We ran HSE06 on r2SCAN geometries on an In atom (neighbours O at 2.06, 2.16, 2.18, 2.19, 2.24 and 2.28 Å; nearest metal Zn at 3.01 Å; 4.04 Å from the defect) at an O vacancy (charge +1; the missing O was bonded to 1 Ga and 2 Zn; nearest metals Ga at 1.5 Å, Zn at 1.8 Å, Zn at 2.1 Å, Zn at 3.4 Å and Ga at 3.6 Å) in InGaZnO$_4$ (amorphous, low density, 5.24 g/cm³) (remark: a learned potential made the glass; this form is never the stable one in HSE06) and found that its s-orbital spin population in the atom's PAW sphere is 0.003 electrons, its α minus β p-electron population in the atom's PAW sphere is 0.003 electrons and its on-site d spin population (PAW sphere) is 0.001 electrons.